Computed values

With r²SCAN, we obtain for BaTa2O6 [Pbam] (at 600 K) a lattice thermal conductivity of 2.7 W/m·K, an isotopically pure lattice thermal conductivity of 2.7 W/m·K, a lattice thermal conductivity at a crystallite size of 100 nm of 2.5 W/m·K, a lattice heat diffusivity of 0.97 mm²/s, a CV/V of 2.77 MJ/(m³ K) and an anharmonic phonon linewidth as a percentage of phonon frequency (weighted by heat capacity) of 6.2.
With r2SCAN+U+rVV10, we obtain for vivianite-type Ni₃(PO₄)₂·8H₂O (at 300 K) a κL along a of 4.9 W/m·K, a κ_lat (b axis) of 2.2 W/m·K and a phonon thermal conductivity parallel to c of 7.3 W/m·K.
With r2SCAN+rVV10, we obtain for orthorhombic ScOCl [Pmmn] (at 300 K) a κL along a of 14 W/m·K, a κ_lat (b axis) of 11 W/m·K and a phonon thermal conductivity parallel to c of 1.1 W/m·K.
Calculations on orthorhombic FeMg₃Si₂O₈ [Pmc2₁] (at 600 K) with r2SCAN+U yield a κL along a of 4.6 W/m·K, a κ_lat (b axis) of 4.8 W/m·K and a phonon thermal conductivity parallel to c of 2.6 W/m·K.
With r2SCAN+rVV10, we obtain for trigonal Sr₃As₂ [P3̄m1] (at 300 K) a lattice thermal conductivity of 1.5 W/m·K, an isotopically pure lattice thermal conductivity of 1.5 W/m·K, a lattice thermal conductivity at a crystallite size of 100 nm of 1.2 W/m·K, a lattice heat diffusivity of 1.2 mm²/s, a CV/V of 1.25 MJ/(m³ K) and an anharmonic phonon linewidth as a percentage of phonon frequency (weighted by heat capacity) of 6.0.
With r2SCAN+rVV10, we obtain for monoclinic GaSrBaGeN [P2₁/m] (at 600 K) a lattice thermal conductivity of 1.6 W/m·K, an isotopically pure lattice thermal conductivity of 1.6 W/m·K, a lattice thermal conductivity at a crystallite size of 100 nm of 1.3 W/m·K, a lattice heat diffusivity of 0.96 mm²/s, a CV/V of 1.64 MJ/(m³ K) and an anharmonic phonon linewidth as a percentage of phonon frequency (weighted by heat capacity) of 4.7.
With r2SCAN+rVV10, we obtain for CuAu-I ordered InGaAs2 [P-4m2] (at 600 K) a lattice thermal conductivity of 9.1 W/m·K, an isotopically pure lattice thermal conductivity of 9.1 W/m·K, a lattice thermal conductivity at a crystallite size of 100 nm of 4.8 W/m·K, a lattice heat diffusivity of 5.6 mm²/s, a CV/V of 1.62 MJ/(m³ K) and an anharmonic phonon linewidth as a percentage of phonon frequency (weighted by heat capacity) of 1.9.
Calculations on orthorhombic CrCeS₃ [Pnma] (at 600 K) with r²SCAN yield a κL along a of 1.4 W/m·K, a κ_lat (b axis) of 3.8 W/m·K and a phonon thermal conductivity parallel to c of 1.6 W/m·K.
Calculations on monoclinic AlInCu₂Se₂S₂ [C2] (at 300 K) with r²SCAN yield a κL along a of 5.4 W/m·K, a κ_lat (b axis) of 4.8 W/m·K and a phonon thermal conductivity parallel to c of 5.3 W/m·K.
Calculations on 1T-HfS2 [P-3m1] (at 300 K) with r2SCAN+rVV10 yield a lattice thermal conductivity of 14 W/m·K, an isotopically pure lattice thermal conductivity of 14 W/m·K, a lattice thermal conductivity at a crystallite size of 100 nm of 6.6 W/m·K, a lattice heat diffusivity of 8.2 mm²/s, a CV/V of 1.67 MJ/(m³ K) and an anharmonic phonon linewidth as a percentage of phonon frequency (weighted by heat capacity) of 2.8.
Calculations on hexagonal PdO₂ [P6₃mc] (at 300 K) with r2SCAN+rVV10 yield a κL along a of 300 W/m·K, a κ_lat (b axis) of 300 W/m·K and a phonon thermal conductivity parallel to c of 5.2 W/m·K.
With r2SCAN+rVV10, we obtain for monoclinic NbTlOBr₄ [C2] (at 300 K) a κ_lat (b axis) of 2.1 W/m·K.
Calculations on trigonal WTeSe [P3̄m1] (at 300 K) with r2SCAN+rVV10 yield a lattice thermal conductivity of 25 W/m·K, an isotopically pure lattice thermal conductivity of 27 W/m·K, a lattice thermal conductivity at a crystallite size of 100 nm of 11 W/m·K, a lattice heat diffusivity of 15 mm²/s, a CV/V of 1.69 MJ/(m³ K) and an anharmonic phonon linewidth as a percentage of phonon frequency (weighted by heat capacity) of 0.27.
With r²SCAN, we obtain for tetragonal Pd₉Mn₇ [I4/mmm] (at 600 K) (remark: metallic, and in good metals electrons carry most of the heat; by PBEsol, their part is 56 W/(m K) at 300 K; the lattice part leaves out scattering by electrons, so may be too high) a κL along a of 2.8 W/m·K, a κ_lat (b axis) of 2.8 W/m·K and a phonon thermal conductivity parallel to c of 3.1 W/m·K.
With r2SCAN+U, we obtain for tetragonal WCrBa₂O₆ [I4/mmm] (at 300 K) a κL along a of 5.6 W/m·K, a κ_lat (b axis) of 5.6 W/m·K and a phonon thermal conductivity parallel to c of 3.1 W/m·K.
Calculations on orthorhombic CrMnSb₂O₈ [Cmmm] (at 600 K) with r2SCAN+U yield a κL along a of 12 W/m·K, a κ_lat (b axis) of 7.7 W/m·K and a phonon thermal conductivity parallel to c of 17 W/m·K.
Calculations on tetragonal PdNd₂BaO₅ [P4/mbm] (at 600 K) with r²SCAN yield a κL along a of 1.7 W/m·K, a κ_lat (b axis) of 1.7 W/m·K and a phonon thermal conductivity parallel to c of 1.8 W/m·K.
With r²SCAN, we obtain for tetragonal Be₂TeSe [I4̄2d] (at 300 K) a lattice thermal conductivity of 42 W/m·K, an isotopically pure lattice thermal conductivity of 66 W/m·K, a lattice thermal conductivity at a crystallite size of 100 nm of 15 W/m·K, a lattice heat diffusivity of 25 mm²/s, a CV/V of 1.71 MJ/(m³ K) and an anharmonic phonon linewidth as a percentage of phonon frequency (weighted by heat capacity) of 0.28.
With r²SCAN, we obtain for hexagonal Dy₃WO₉B [P6₃] (at 600 K) a lattice thermal conductivity of 1.7 W/m·K, an isotopically pure lattice thermal conductivity of 1.7 W/m·K, a lattice thermal conductivity at a crystallite size of 100 nm of 1.5 W/m·K, a lattice heat diffusivity of 0.53 mm²/s, a CV/V of 3.16 MJ/(m³ K) and an anharmonic phonon linewidth as a percentage of phonon frequency (weighted by heat capacity) of 5.4.
Calculations on Li2CrVO4 [C2/m] (at 300 K) with r2SCAN+U yield a lattice thermal conductivity of 10 W/m·K, an isotopically pure lattice thermal conductivity of 11 W/m·K, a lattice thermal conductivity at a crystallite size of 100 nm of 8.1 W/m·K, a lattice heat diffusivity of 3.0 mm²/s, a CV/V of 3.50 MJ/(m³ K) and an anharmonic phonon linewidth as a percentage of phonon frequency (weighted by heat capacity) of 2.2.
Calculations on monoclinic Cu₂AsO₄Cl [P2₁/m] (at 600 K) with r²SCAN yield a lattice thermal conductivity of 1.7 W/m·K, an isotopically pure lattice thermal conductivity of 1.7 W/m·K, a lattice thermal conductivity at a crystallite size of 100 nm of 1.5 W/m·K, a lattice heat diffusivity of 0.63 mm²/s, a CV/V of 2.74 MJ/(m³ K) and an anharmonic phonon linewidth as a percentage of phonon frequency (weighted by heat capacity) of 7.8.
In the lab, NaAlSi2O6 (C2/c) shows a thermal conductivity of 5.6 W/(m K) (jadeite, 298 K, average of literature measurements, mostly 20-35 C). Calculations on jadeite (NaAlSi2O6) [C2/c] (at 300 K) with r²SCAN yield a κL along a of 7.4 W/m·K, a κ_lat (b axis) of 8.0 W/m·K and a phonon thermal conductivity parallel to c of 11 W/m·K.
With r²SCAN, we obtain for Sr5Cr2N6 [C2/c] (at 600 K) a lattice thermal conductivity of 0.90 W/m·K, an isotopically pure lattice thermal conductivity of 0.90 W/m·K, a lattice thermal conductivity at a crystallite size of 100 nm of 0.86 W/m·K, a lattice heat diffusivity of 0.39 mm²/s, a CV/V of 2.30 MJ/(m³ K) and an anharmonic phonon linewidth as a percentage of phonon frequency (weighted by heat capacity) of 5.9.
Calculations on chalcopyrite CdSiAs₂ [I4̄2d] (at 300 K) with r²SCAN yield a κL along a of 8.0 W/m·K, a κ_lat (b axis) of 8.0 W/m·K and a phonon thermal conductivity parallel to c of 7.1 W/m·K.
With r²SCAN, we obtain for orthorhombic ThCrS₃ [Pnma] (at 300 K) a lattice thermal conductivity of 1.6 W/m·K, an isotopically pure lattice thermal conductivity of 1.6 W/m·K, a lattice thermal conductivity at a crystallite size of 100 nm of 1.2 W/m·K, a lattice heat diffusivity of 0.85 mm²/s, a CV/V of 1.83 MJ/(m³ K) and an anharmonic phonon linewidth as a percentage of phonon frequency (weighted by heat capacity) of 3.3.
Calculations on monoclinic SrGeO₃ [C2/c] (at 600 K) with r²SCAN yield a lattice thermal conductivity of 1.3 W/m·K, an isotopically pure lattice thermal conductivity of 1.3 W/m·K, a lattice thermal conductivity at a crystallite size of 100 nm of 1.3 W/m·K, a lattice heat diffusivity of 0.52 mm²/s, a CV/V of 2.54 MJ/(m³ K) and an anharmonic phonon linewidth as a percentage of phonon frequency (weighted by heat capacity) of 7.9.
With r²SCAN, we obtain for orthorhombic Co₂RbSe₃ [Cmcm] (at 300 K) (remark: metallic, and in good metals electrons carry most of the heat; the lattice part leaves out scattering by electrons, so may be too high) a κL along a of 0.37 W/m·K, a κ_lat (b axis) of 0.21 W/m·K and a phonon thermal conductivity parallel to c of 1.3 W/m·K.
Calculations on hexagonal Mo₂Se₃S [P6̄m2] (at 600 K) with r2SCAN+rVV10 yield a lattice thermal conductivity of 20 W/m·K, an isotopically pure lattice thermal conductivity of 21 W/m·K, a lattice thermal conductivity at a crystallite size of 100 nm of 11 W/m·K, a lattice heat diffusivity of 9.9 mm²/s, a CV/V of 2.02 MJ/(m³ K) and an anharmonic phonon linewidth as a percentage of phonon frequency (weighted by heat capacity) of 0.60.
With r²SCAN, we obtain for IrPS [P213] (at 600 K) a lattice thermal conductivity of 23 W/m·K, an isotopically pure lattice thermal conductivity of 23 W/m·K, a lattice thermal conductivity at a crystallite size of 100 nm of 12 W/m·K, a lattice heat diffusivity of 8.8 mm²/s, a CV/V of 2.59 MJ/(m³ K) and an anharmonic phonon linewidth as a percentage of phonon frequency (weighted by heat capacity) of 0.45.
Calculations on orthorhombic Al₂SrTe₂Se₂ [Cccm] (at 300 K) with r2SCAN+rVV10 yield a κL along a of 1.9 W/m·K, a κ_lat (b axis) of 0.85 W/m·K and a phonon thermal conductivity parallel to c of 0.81 W/m·K.
Calculations on ZnCoO3 [C2/c] (at 300 K) with r2SCAN+U yield a κL along a of 7.4 W/m·K, a κ_lat (b axis) of 12 W/m·K and a phonon thermal conductivity parallel to c of 14 W/m·K.
With r²SCAN, we obtain for Ba2AgSbO6 [I4/m] (at 300 K) a κL along a of 2.5 W/m·K, a κ_lat (b axis) of 2.5 W/m·K and a phonon thermal conductivity parallel to c of 1.2 W/m·K.